First-principles data

The etch step (*Ge)SiH2Cl + HF(g) → *GeH + SiH2ClF(g) (HF breaking the last Si-Ge back bond) on Ge(111), with one H on each top Ge atom (1.25 nm² cell) was studied in rev-vdW-DF2//r²SCAN+rVV10 (remark: not checked against measurements), where its initial-state adsorption energy Ead (negative for binding) equals -0.23 eV, its reaction energy ΔEr (free reactants → free products) equals -0.82 eV, its E(adsorbed products) − E(separated reactants) equals -1.01 eV and its energy required to desorb the volatile reaction product equals 0.20 eV. The ligand transfer F* + Htfac → tfac* + HF (tfac = trifluoroacetylacetonate), which hands tfac to a top Si atom (originally bonded to 3 O and 1 F) on α-cristobalite SiO2(101) with an F coverage of 4.9 nm⁻² (A = 1.63 nm² per surface cell) was studied in RPBE//r²SCAN+rVV10 (remark: not checked against measurements), where its binding energy of the reactant on the surface before reaction (negative if bound) equals 0.27 eV, its reaction energy to the adsorbed products, referenced to the separated reactants, excluding desorption equals 1.81 eV and its ΔEr between separated reactants and separated products, surface in its lowest-lying structure found equals 1.37 eV. Within rev-vdW-DF2//r²SCAN+rVV10, the etch step CH2F2(g) → CH2F (on 1 Al and 1 O) + F (on 1 Al) (CH2F2 breaking its C-F bond) on bare a-Al2O3 (1.11 nm² slab model) (remark: not checked against measurements; one patch of a glass that a learned potential made) is found to have an initial-state adsorption energy Ead (negative for binding) of -0.67 eV and a reaction energy from separated reactants to product of -2.55 eV. The reaction O-H* + ZnEt2 → O-ZnEt* + C2H6 (first ligand exchange) on 4H-SiC(0001), with one OH on each top Si atom (0.98 nm² cell) was studied in HSE06-D3(BJ)//r²SCAN+rVV10 (remark: not checked against measurements; on the hexagonally stacked one of this polytype's two terraces), where its reactant Ead (negative for exothermic adsorption) equals -0.54 eV, its reaction energy after byproduct desorption, relative to the separated reactants equals -1.78 eV, its ΔE_rxn from separated reactants to products still adsorbed on the surface equals -2.04 eV and its energy change on desorption of the product molecule (adsorbed → gas) equals 0.26 eV. The etch step (*N)HfF3 + HCl(g) → *NH + HfClF3(g) (HCl breaking the last Hf-N back bond; once the site has reacted with 2 HF; Hf in place of the reacting Si atom; the site also has a dative bond to *NH2) on β-Si3N4(0001) with 6.0 NH2 and 6.0 NH per nm² (1.50 nm² cell) was studied in rev-vdW-DF2//r²SCAN+rVV10 (remark: not checked against measurements; a proton is already shared or passed in the adsorbed state), where its binding energy of the reactant on the surface before reaction (negative if bound) equals -0.99 eV. Within HSE06-D3(BJ)//r²SCAN+rVV10 with a CCSD(T) cluster correction, the etch step (*Si)Si(OH)3 + HF(g) → *SiH + SiF(OH)3(g) (HF breaking the last Si-Si back bond; once the site has reacted with 2 H2O) on H/Si(110) at a coverage of one H on every top-layer Si atom (1.25 nm² slab model) (remark: not checked against measurements) is found to have an initial-state adsorption energy Ead (negative for binding) of -0.42 eV. Within HSE06-D3(BJ)//r²SCAN+rVV10, the reaction H2O → OH* + H* (dissociative adsorption) on bare HfO2(-111) (monoclinic) (lateral cell size 1.31 nm²) (remark: not checked against measurements) is found to have a reactant Ead (negative for exothermic adsorption) of -1.37 eV, a reaction energy relative to the separated reactants of -1.35 eV and a reaction energy from infinitely separated reactants to the product, best site found of -1.54 eV. The reaction C3H8(g) → CH(CH3)2* + H* (dissociative adsorption; CH(CH3)2 goes to the In atom and H to the N atom) at two top atoms that face each other across a trough (bare In and bare N) on clean InN(10-10) surface (lateral cell area of 1.61 nm²) was studied in RPBE//r²SCAN+rVV10 (remark: not checked against measurements), where its pre-reaction adsorption energy, negative when bound equals 0.22 eV and its reaction energy relative to the separated reactants equals -0.41 eV. Within RPBE//r²SCAN+rVV10, the reaction BCl3 → BCl2* + Cl* (dissociative adsorption) on clean aluminum (111) surface (lateral cell area of 1.10 nm²) (remark: not checked against measurements) is found to have a pre-reaction adsorption energy, negative when bound of 0.30 eV, a reaction energy relative to the separated reactants of 0.15 eV and an E_rxn at the most stable site found (product vs. separated reactants) of 0.01 eV. Within rev-vdW-DF2//r²SCAN+rVV10, the ligand transfer F* + CH3COCl → Cl* + CH3COF, which hands Cl to a top Li atom (originally bonded to 5 F) on (100) surface of LiF (A = 1.18 nm² per surface cell) (remark: not checked against measurements) is found to have a binding energy of the reactant on the surface before reaction (negative if bound) of -0.30 eV, a reaction energy ΔE = E(separated products) − E(separated reactants) of 0.25 eV, a reaction energy to the adsorbed products, referenced to the separated reactants, excluding desorption of -0.16 eV and an energy of the desorbed gaseous product relative to its adsorbed state of 0.41 eV. The reaction MeOH → OMe* + H* (dissociative adsorption) on bare TiN(100) (1.16 nm² cell) was studied in RPBE//r²SCAN+rVV10 (remark: not checked against measurements; its electronic state is in doubt), where its pre-reaction adsorption energy, negative when bound equals -0.13 eV, its reaction energy relative to the separated reactants equals 0.00 eV and its E_rxn at the most stable site found (product vs. separated reactants) equals -0.41 eV. The ligand transfer F* + Zn(C2H5)2 → C2H5* + ZnF(C2H5), which hands C2H5 to a top Al atom (originally bonded to 5 F) on a-AlF3 (A = 1.39 nm² per surface cell) was studied in rev-vdW-DF2//r²SCAN+rVV10 (remark: not checked against measurements; one site of one small amorphous model), where its binding energy of the reactant on the surface before reaction (negative if bound) equals -0.72 eV, its reaction energy ΔE = E(separated products) − E(separated reactants) equals 0.61 eV, its reaction energy to the adsorbed products, referenced to the separated reactants, excluding desorption equals 0.10 eV and its energy of the desorbed gaseous product relative to its adsorbed state equals 0.51 eV.